{"compound": "vacancy-compensated Ho-doped HfO2 in the antipolar Pbca structure, 12.5% Ho on cation sites, 3.12% V_O on O sites", "system": "unstressed, disorder represented by a single Hf28Ho4O62 quasirandom cell", "method": "HSE06 on r2SCAN+rVV10 geometries", "remark": "not checked against measurements; 4f levels left out", "highest filled level relative to the polar Pca21 phase's (aligned at the anions) [eV]": -0.07, "lowest empty level relative to the polar Pca21 phase's (aligned at the anions) [eV]": -0.03}
{"compound": "P21/c-phase HfO2 doped with lanthanum (6.25% of cations), with oxygen vacancies on 1.56% of oxygen sites for charge compensation and on another 3.12% without compensation", "system": "unstressed, disorder represented by a single Hf30La2O61 quasirandom cell", "method": "HSE06 on r2SCAN+rVV10 geometries", "remark": "not checked against measurements", "highest filled level relative to the polar Pca21 phase's (aligned at the anions) [eV]": 0.10, "lowest empty level relative to the polar Pca21 phase's (aligned at the anions) [eV]": 0.12}
{"compound": "antipolar orthorhombic (Pbca) ZrO2 with S on 1.56% of the anion sites", "system": "Zr32O63S periodic cell, no epitaxial constraint, relaxed lattice", "method": "HSE06 on r2SCAN+rVV10 geometries", "remark": "not checked against measurements", "highest filled level relative to the polar Pca21 phase's (aligned at the anions) [eV]": -0.05, "lowest empty level relative to the polar Pca21 phase's (aligned at the anions) [eV]": -0.14}
{"compound": "Ti-doped antipolar orthorhombic Pbca Hf0.75Zr0.25O2 with 6.25% of the cation sites occupied by Ti", "system": "unstressed, disorder represented by a single Hf23Zr7Ti2O64 quasirandom cell", "method": "HSE06 on r2SCAN+rVV10 geometries", "remark": "not checked against measurements", "highest filled level relative to the polar Pca21 phase's (aligned at the anions) [eV]": -0.11, "lowest empty level relative to the polar Pca21 phase's (aligned at the anions) [eV]": -0.11}